DFT results

[r2SCAN meta-GGA] O-deficient site (V_O) with added N close to the a-HfO2/a-InGa3Zn2O8 interface, 0.7 Å from interface 1 on the amorphous InGa3Zn2O8 side (remark: one site in one model; one charge is only metastable; the glass itself may hold the carrier; includes a wider rearrangement of the stack; the same calculation in HSE06 missed its lab check): (+2/+1) charge transition level above the a-InGa3Zn2O8 VBM = 1.86 eV, (+1/0) charge transition level above the a-InGa3Zn2O8 VBM = 1.99 eV, (+1/-1) charge transition level above the a-InGa3Zn2O8 VBM = 1.80 eV
[transition-state theory on r2SCAN+rVV10] amorphous SiO2 surface with an OH density of 4.1 nm⁻², reaction O-H* + Ru(EtCp)2 → O-Ru(EtCp)* + EtCpH (Ru(EtCp)2 = bis(ethylcyclopentadienyl)ruthenium) at a full inhibitor layer of (3-aminopropyl)triethoxysilane (bound by APTES + H* → SiC7H18NO2* + C2H6O; 1.4 per nm²), 1.45 nm² supercell, gas pressure 10 Pa (remark: not checked against measurements; an unconfirmed saddle; one patch of a glass that a learned potential made; the slab has a lower form; with estimated vibrations): Arrhenius activation energy of the surface reaction starting from the adsorbed state at 250 °C = 2.70 eV, log10 of the forward prefactor in s⁻¹ at 250 °C, with the adsorbed state as the initial state = 11.1, log10 of the rate constant from the adsorbed state in s⁻¹ at 250 °C = -14.9, log10(k_−1/s⁻¹) for the reverse step at 250 °C = 6.4, log10 of the reactive sticking probability at 250 °C = -25.9
[HSE06 on r2SCAN geometries] a-InGaZnO4 (low density, 4.75 g/cc), O atom (bonded to 1 In and 2 Ga at 1.83 to 2.04 Å), pristine structure from quench run 6 (remark: such values missed their lab check; a learned potential made the glass): C_Q (e²qQ/h) of ¹⁷O = 5.79 MHz
[DFT (PBEsol)] rutile TiO2 supercell (8 formula units) containing 1 interstitial H plus 1 Bi substituting for Ti, most stable of the configurations tested, unstressed, P1 space group (remark: not checked against measurements): lowest zone-center optical phonon frequency of the 25-atom cell without LO-TO splitting = 56 cm-1, highest Γ-point optical phonon frequency (25-atom cell, without LO-TO splitting) = 3332 cm-1